Simulation summary

compound	functional	remark	result
single nickel adatom on one pseudomorphic layer of Ni on Ru(0001)	transition-state theory on RPBE with PBEsol's prefactor	not checked against measurements; it's partly embedded in the top layer; the added element's arrangement is assumed	rate constant k_hop(25 °C) per path, easiest direction 1e+11 s⁻¹; rate constant k_hop(100 °C) per path, easiest direction 2.3e+11 s⁻¹
single Ru adatom on the Cu(111) surface whose outermost layer is one-quarter Zn	transition-state theory on r2SCAN+rVV10	not checked against measurements; the added element's arrangement is assumed	rate constant k_hop(25 °C) per path, easiest direction 1.2e+09 s⁻¹; rate constant k_hop(100 °C) per path, easiest direction 5.2e+09 s⁻¹; rate constant k_hop(250 °C) per path, easiest direction 2.8e+10 s⁻¹; rate constant k_hop(400 °C) per path, easiest direction 7.2e+10 s⁻¹
single Ru adatom on the Mo(110) surface whose outermost layer is one-quarter Mg	transition-state theory on RPBE with r2SCAN+rVV10's prefactor	not checked against measurements; the added element's arrangement is assumed	rate constant k_hop(25 °C) per path, easiest direction 2.2e-15 s⁻¹; rate constant k_hop(100 °C) per path, easiest direction 6e-10 s⁻¹; rate constant k_hop(250 °C) per path, easiest direction 0.00094 s⁻¹; rate constant k_hop(400 °C) per path, easiest direction 2.5 s⁻¹
Pd(100) with a single Pd adatom	transition-state theory on RPBE with PBEsol's prefactor	the same calculation in r2SCAN+rVV10 missed its lab check on barriers; the slab's magnetism may be an artefact	rate constant k_hop(25 °C) per path, easiest direction 21 s⁻¹; rate constant k_hop(100 °C) per path, easiest direction 3600 s⁻¹; rate constant k_hop(250 °C) per path, easiest direction 1.3e+06 s⁻¹; rate constant k_hop(400 °C) per path, easiest direction 3.3e+07 s⁻¹